DFT results

Within r2SCAN+rVV10, a surface O atom (bonded to 3 Al; accepting an H bond from O; 2.9 Å below the adsorbate-free surface's top heavy atom) beside intact adsorbed AlMe3 on amorphous Al<sub>2</sub>O<sub>3</sub> bearing 7.2 OH groups per square nanometer (surface concentration Γ = 0.90 nm⁻²) (remark: one small patch, and a learned potential made the glass; the surface is metastable, as it has a lower form; at best metastable, as a reacted form is lower; a bond of the surface opens) is found to have a d<sub>min</sub>(O–Al) of 1.79 Å, a distance from O to its farthest bonded Al neighbor of 1.94 Å and a d(H···A) of the H-bond accepted from O of 1.63 Å.